Calculated properties

Calculations on a neutral Cu interstitial in SnGe (space group P-6m2) (36-atom cell, Ge-rich) with r2SCAN (remark: doubtful) yield a formation energy of 1.40 eV.

With PBEsol, we obtain for a neutral Ti vacancy (6-fold site) in Ti3VTe6 (space group R-3) (30-atom cell, from the pure elements) a formation energy of 2.05 eV.

With vdW-DF3-opt2, we obtain for V_Ti⁰ in TiW₆ (space group R3̄m) (supercell of 28 atoms, under titanium-rich conditions) (remark: doubtful: it includes the strain energy of another functional's geometry) a formation energy of 4.45 eV.

With r2SCAN+rVV10, we obtain for Cu_In⁰ in CuInS₂ (space group R3m) (pure-element reservoirs, 28-atom supercell) a formation energy of 0.25 eV.